Computed values

With PET-MAD-S 1.6 (machine-learned potential), we obtain for MoW₃Si₈ [#65] a lowest optical phonon frequency at Γ (imaginary shown as negative) of 122.9 cm⁻¹.

With PET-MAD-S 1.6 (machine-learned potential), we obtain for WGeSi [I4mm] a lowest optical phonon frequency at Γ (imaginary shown as negative) of 188.7 cm⁻¹.

With SevenNet-l3i5 (machine-learned potential), we obtain for Cu2InAlO4 [C2/m] a lowest optical phonon frequency at Γ (imaginary shown as negative) of 102.1 cm⁻¹.

With SevenNet-0+D3(BJ) (machine-learned potential), we obtain for GaTlZnO₄ [#160] a lowest optical phonon frequency at Γ (imaginary shown as negative) of 69.65 cm⁻¹.

Calculations on ZnMgBr₄ [#10] with PBE+D3(BJ) yield a lowest optical phonon frequency at Γ (imaginary shown as negative) of 69.29 cm⁻¹.

Calculations on Ta₂AsP [#44] with SevenNet-l3i5 (machine-learned potential) yield a lowest optical phonon frequency at Γ (imaginary shown as negative) of 103.0 cm⁻¹.

With PBE, we obtain for TaSiC₂ [#156] a lowest optical phonon frequency at Γ (imaginary shown as negative) of 143.0 cm⁻¹.

Calculations on TaNbN2 [P-6m2] with PET-OMAD-S (machine-learned potential) yield a lowest optical phonon frequency at Γ (imaginary shown as negative) of 161.8 cm⁻¹.